FeIr8 in I4/mmm | r2SCAN+DMFT at 600 K with a fixed double counting, paramagnetic, with an assumed rate for phonons (remark: with mostly assumed scattering) | resistivity at 600 K by DMFT: 10 μΩ cm | Seebeck coefficient at 600 K by DMFT: 5.9 μV/K
Sr2GaTaO6 in I4/m | DFT-r2SCAN | lattice thermal conductivity in its best direction at 300 K by the Boltzmann equation in r2SCAN: 5.16 W/(m K)
Fe5Co (111) surface in P4/mmm | DFT-r2SCAN | surface energy: 2.75 J/m²
HgGaSbTe in R3m, (01-15) surface | r2SCAN+rVV10 | surface energy: 0.50 J/m²
BaTi6O13 in C2/m | r2SCANh (remark: without LO-TO splitting) | highest zone-center phonon frequency: 995 cm⁻¹
Sc2TaC2 in P-3m1, spin-orbit: if heavy | the Boltzmann equation for a metal (r2SCAN, scaled by Ziman's formula, with PBEsol's spin-orbit correction) | phonon-limited resistivity at 77 K by Ziman's formula in r2SCAN, with any correction for spin-orbit coupling: 1.65 μΩ cm
AcAgSe2 in P21/c | DFT-r2SCAN | density: 7.52 g/cm³ | energy above competing phases: -29 meV/atom | cohesive energy: 4.43 eV/atom
Ti5N2 in C2/c | phonons alone in r2SCAN, at 300 K | mean free path of electrons at 300 K in r2SCAN, with any correction for spin-orbit coupling: 3.2 nm | phonon-limited resistivity at 300 K in r2SCAN, with any correction for spin-orbit coupling: 86.34 μΩ cm
ScGaO3 in C2/m | DFT-r2SCAN | electronic permittivity by r2SCAN: 3.85
TaNb2C2 in C2/c | DFT-r2SCAN | density: 9.95 g/cm³ | energy above competing phases: 43 meV/atom | cohesive energy: 7.85 eV/atom | states at Fermi level: 0.35 per eV per atom
PN2H in P212121 | DFT-HSE06 | volume: 9.8 Å³ per atom
Ca2Ti3O8 in C2/m | DFT-HSE06 | computed band gap: 4.48 eV
MnCo2Al4 (0001) surface in R-3m | DFT-r2SCAN | work function: 4.10 eV
Ag4Ga in I4/m | OFR2 | formation energy: -0.01 eV per atom
InAl2F9 in P321 | DFT-r2SCAN | density: 3.85 g/cm³ | energy above competing phases: 28 meV/atom | cohesive energy: 4.94 eV/atom
Ba2Cr2Ti4O13 in C2/m | r2SCAN+U | volume: 12.6 Å³ per atom